Calculated properties

Q: What does r²SCAN give for rhombohedral Zn2Rb3F9 (R-3c)?
A: The magnitude of the Zn quadrupole coupling constant is 1.07 MHz and the highest zero-field quadrupole resonance frequency of the Zn nuclei is 0.322 MHz.

Task: estimate the r²SCAN result for tetragonal Y4Ca (I4/m).
Answer: elastic modulus c16 -11.2 GPa

Task: estimate the r²SCAN result for ThRu4Sb12 (Im-3).
Answer: calculated band-gap energy 0.43 eV

Q: What does r²SCAN give for monoclinic Zn6Au3Pd (P21/m)?
A: The DOS at E_F is 0.26 per eV per atom.

Q: What does r²SCAN give for the 151Eu Mössbauer effect in orthorhombic In4IrEu (Pmma)?
A: The isomer shift (IS) at the Eu site relative to EuF3 is -9.7 mm/s, the Eu Mössbauer quadrupole coupling constant e²qQ is -12.25 mm/s, the V_zz(Eu) is -9.74 ×10²¹ V/m² and the (V_xx − V_yy)/V_zz at the Eu site is 0.89.

Q: What does r²SCAN give for tetragonal SnIn4Rh5 (P4/mmm)?
A: The minimum Rh–Sn interatomic distance is 2.76 Å and the minimum Rh–In interatomic distance is 2.78 Å.

Task: estimate the r²SCAN result for LaRh2Cu3 (P6/mmm).
Answer: intraband plasma frequency 3.07 eV, rms electron group velocity at E_F 2.82 ×10⁵ m/s, ρ_0λ product 17.1 ×10⁻¹⁶ Ω m², lowest plasma frequency ω_p 2.95 eV, Drude plasma energy (maximum over directions) 3.31 eV and product of resistivity and electron mean free path along the most favourable axis 16.7 ×10⁻¹⁶ Ω m²

Task: estimate the r²SCAN result for orthorhombic Fe4ZrSc2Si4 (Immm).
Answer: ρλ product along the least favorable axis 51.3 ×10⁻¹⁶ Ω m²

Task: estimate the r2SCAN+rVV10 result for RaSrI4 (R-3m).
Answer: calculated minimum direct band gap 3.75 eV and bandgap calculated with spin–orbit coupling (SOC) 3.70 eV

Task: estimate the r2SCAN+rVV10 result for orthorhombic C13H14Cl2CoN2 (Imm2).
Answer: magnitude of the Co quadrupole coupling constant 33.3 MHz, highest zero-field quadrupole resonance frequency of the Co nuclei 7.04 MHz, V_zz(Cl) 8.53 ×10²¹ V/m², (V_xx − V_yy)/V_zz at the Cl site 0.11, magnitude of the Cl quadrupole coupling constant 16.9 MHz and highest zero-field quadrupole resonance frequency of the Cl nuclei 8.44 MHz

Q: What does r²SCAN give for Ca4Ag2N (I41/amd)?
A: The minimum Ca–N interatomic distance is 2.36 Å and the Ag–Ag nearest-neighbor distance is 3.12 Å.

Q: What does r2SCAN+rVV10 give for rhombohedral thallium bismuth selenide (R-3m)?
A: The CBM effective mass is 0.15 m_e.

Task: estimate the r²SCAN result for tetragonal ordered Zr3In0.5Al0.5 (P4/mmm).
Answer: magnitude of the Al quadrupole coupling constant 0.742 MHz and highest zero-field quadrupole resonance frequency of the Al nuclei 0.223 MHz

Q: What does r²SCAN give for tetragonal InRh2Nb2Sb (I-42d)?
A: The density-of-states mass of conduction electrons is 0.47 m_e, the conduction band effective density of states N_c at room temperature is 8.2e+18 cm⁻³, the energy separation between the two lowest conduction bands is 0.00 eV, the effective mass (holes) is 0.38 m_e, the hole density-of-states effective mass is 0.73 m_e and the N_V (300 K) is 1.6e+19 cm⁻³.

Task: estimate the HSE06 result for monoclinic Cm5Tc2O12 (C2/m).
Answer: calculated band-gap energy 1.16 eV

Q: What does r2SCAN+rVV10 give for triclinic C6H17GeN3S3 (P-1)?
A: The elastic modulus c11 is 29.8 GPa, the elastic modulus c12 is 15.7 GPa, the elastic modulus c13 is 13.5 GPa, the elastic modulus c22 is 22.9 GPa, the elastic modulus c23 is 14.1 GPa and the elastic modulus c33 is 31.9 GPa.

Q: What does r²SCAN give for orthorhombic AgCa2GeSi2 (Fmmm)?
A: The average Bader volume of Ca is 14.4 Å3, the average Bader volume of Ag is 26.0 Å3, the average Bader volume of Ge is 27.6 Å3 and the average Bader volume of Si is 24.4 Å3.

Q: What does r²SCAN give for rhombohedral Fe17Ho2C3 (R-3m)?
A: The incompressibility is 155 GPa.

Q: What does r2SCAN+rVV10 give for Y5AgTe4 (I4/m)?
A: The intraband plasma frequency is 2.03 eV, the rms electron group velocity at E_F is 3.76 ×10⁵ m/s, the ρ_0λ product is 46.9 ×10⁻¹⁶ Ω m², the lowest plasma frequency ω_p is 1.52 eV, the Drude plasma energy (maximum over directions) is 2.24 eV and the product of resistivity and electron mean free path along the most favourable axis is 39.8 ×10⁻¹⁶ Ω m².

Task: estimate the r²SCAN result for hexagonal InTaHf2C2 (P63/mmc).
Answer: ⟨ε_2^inter⟩ (800–2500 nm) 27

Q: What does r2SCAN+rVV10 give for Er2H2IBr3 (P3m1) (remark: 4f levels left out)?
A: The energy above hull (E_hull) is 7 meV/atom, the ρ is 6.50 g/cm³ and the energy of formation including the spin-orbit interaction is -1.640 eV/atom.

Q: What does r²SCAN give for tetragonal Y4P3Se (I4/mmm)?
A: The Y 4d PDOS at E_F (states/eV/Y atom) is 0.32, the P 3p PDOS at E_F (states/eV/P atom) is 0.065 and the Se 4p PDOS at E_F (states/eV/Se atom) is 0.044.

Task: estimate the r²SCAN result for hexagonal ordered W0.5Mo0.5CoP2 (P-6m2).
Answer: minimum Co–P interatomic distance 2.25 Å, minimum Mo–P interatomic distance 2.47 Å and minimum W–P interatomic distance 2.47 Å

Task: estimate the r2SCAN+U+rVV10 result for triclinic Co2CdCsCl8 (P-1).
Answer: energy above hull (E_hull) 78 meV/atom and ρ 3.43 g/cm³

Task: estimate the r²SCAN result for orthorhombic NiCoFeTa (Pmmm).
Answer: ⟨ε_2^inter⟩ (800–2500 nm) 27

Q: What does HSE06 give for triclinic Li2PdS2O8 (P-1)?
A: The calculated band-gap energy is 3.67 eV.

Q: What does r²SCAN give for tetragonal Ga4AuIr3Ca2 (P-4m2)?
A: The average Ca Bader charge is 1.45 e, the average Ir Bader charge is -1.32 e, the average Au Bader charge is -0.75 e and the average Ga Bader charge is 0.46 e.

Q: What does r²SCAN give for Mg3Pt2 (P-3m1)?
A: The average Bader volume of Mg is 6.3 Å3 and the average Bader volume of Pt is 36.4 Å3.

Q: What does r²SCAN give for monoclinic NbZr2Mg (C2/m)?
A: The average Bader volume of Mg is 12.3 Å3, the average Bader volume of Zr is 26.1 Å3 and the average Bader volume of Nb is 22.4 Å3.

Q: What does r2SCAN+U give for orthorhombic V3O2F5 (Immm)?
A: The band gap pressure coefficient is -2.4 meV/GPa, the calculated volume deformation potential of the band gap a_V is 0.13 eV, the calculated direct-gap volume deformation potential a_V is -0.57 eV, the d ln μ/d ln V of the magnetic moment μ is 0.12 and the inverse volume compressibility is 52.6 GPa.

Q: What does r2SCAN+U give for monoclinic URb2Br5F (Cm)?
A: The net magnetization is 0.22 μ_B/atom.

Task: estimate the r²SCAN result for monoclinic Au5Cr (C2/m).
Answer: elastic modulus c44 33.6 GPa, elastic modulus c55 21.2 GPa, elastic modulus c66 36.5 GPa, elastic modulus c15 11.1 GPa, elastic modulus c25 -7.1 GPa and elastic modulus c35 -9.0 GPa